First-principles data

* tetragonal La2Rh4PtBi3 in P-4m2: hybrid DFT (HSE06) (remark: without LO-TO splitting) maximum zone-center phonon frequency (no LO-TO splitting) 217 cm⁻¹
* V2GaSi in P63/mmc: r2SCAN+SOC atomic volume 15.0 Å³ per atom
* monoclinic MgSn3PbSe5 in Cm, +0.5% [001] uniaxial strain: DFT (r2SCAN) atomic volume 26.8 Å³ per atom
* rhombohedral NaLuTe2 in R-3m: DFT (r2SCAN) isotropic shear modulus μ (Hill approximation) 22.05 GPa, VRH-averaged elastic modulus E 54.27 GPa, C11 74.18 GPa, C12 18.56 GPa, C13 18.20 GPa
* Ta5C3Sb2 in R-3m: vdW-DF3-opt1 (remark: doubtful: it includes the strain energy of another functional's geometry) formation enthalpy -0.39 eV/atom
* Ba2GaFe3O8 in P3: hybrid DFT (HSE06) (remark: not the ground state) formation enthalpy -2.12 eV/atom
* rhombohedral LaCaPO in R-3m: WC (remark: doubtful: it includes the strain energy of another functional's geometry) formation enthalpy -2.18 eV/atom
* LaY2Co2B2O3 in I4/mmm: rMS-RPBEl electronic density of states near the Fermi level (within about 0.2 eV) 0.291 states/eV per atom
* tetragonal CaWMnP2 in I-4m2: PET-OMat-S (machine-learned potential) (remark: doubtful: it relaxed to a cell whose proportions differ from the given one's by over 8%) lowest zone-centre optic mode frequency (negative when imaginary) 122.6 cm⁻¹
* orthorhombic Hf4Zr2FeAs2 in Amm2: DFT (PBEsol) atomic volume 18.4 Å³ per atom
* V4Mn in R-3m, on the lattice of V4W: DFT (r2SCAN) average nearest-neighbour interatomic distance 2.559 Å, mean Mn-site bond distance (CN = 8) 2.585 Å
* Al3Se2S in P3m1: rev-vdW-DF2 (remark: without LO-TO splitting) maximum zone-center phonon frequency (no LO-TO splitting) 467 cm⁻¹